Computed values

According to transition-state theory on HSE06-D3(BJ)//r2SCAN+rVV10, dichlorobis(cyclopentadienyl)hafnium adsorbed on a full inhibitor layer of acetic acid (bound by AcOH + OH* → C2H3O2* + H2O; 3.4 per nm²) on OH-terminated amorphous SiO2 (4.1 OH nm⁻²) (1.45 nm² supercell, gas pressure 10 Pa) (remark: not checked against measurements; one patch of a glass that a learned potential made; the slab has a lower form; with estimated vibrations) has a log10 of the equilibrium fractional coverage of the molecular (non-dissociated) precursor state at 250 °C, ignoring its reactions of -4.9.